Formula, Symmetry, Case, Theory, Remark, Result
wurtzite aluminum nitride, -, -, "at 0 K, r2SCAN", -, largest component of the clamped Pockels tensor 2.40 pm/V; maximum clamped n³r/ε (ε along the applied field) 2.37 pm/V; clamped Pockels figure of merit n³r maximised over direction 21.6 pm/V
hexagonal CuCrS2 (copper chromium disulfide), "P6_3mc, hexagonal", -, r2SCAN+DMFT at 600 K with no U on the anions, -, photon energy at α = 5 × 10⁴ cm⁻¹ for an insulator in DMFT 1.0 eV; DMFT solar absorptance of an insulating film 200 nm thick 84 %; DMFT absorption coefficient at 633 nm 34.7 per μm; reflectivity at 633 nm (DMFT) 40 %
rhombohedral ZnAlAsS, "R3m, rhombohedral", -, r2SCAN, -, ΔE_f -0.80 eV/atom
trigonal PbB2O3F2, "P31m, trigonal", "element: B, hole: whole", "r2SCAN, with a whole hole", -, B K-edge energy at the first inflection point (full core hole) 195.4 eV; position of the first B K-edge XANES peak (full core hole) 197.5 eV; absorption cross-section at the first B K-edge peak with a full core hole 9.839 Mb; B K-edge XANES main peak position with a full core hole 198.6 eV
HfAu4, I4/m, -, "phonons alone in r2SCAN, at 300 K", -, mean free path of conduction electrons at 300 K with the r2SCAN meta-GGA 18.8 nm
Ta2O3F3, Pmmn, -, r2SCAN, -, ΔE_f -3.23 eV/atom
orthorhombic ordered Tl2Hf0.5Ti0.5O3, "Amm2, orthorhombic", -, "r2SCAN with independent particles and HSE06's gap, where absorption reaches 1 per μm", 1.33 eV above the gap, optical absorption edge taken at α = 1 μm⁻¹ 3.64 eV
delafossite LuAgO2 (01-12) surface, -, -, r2SCAN, -, ionization potential 5.30 eV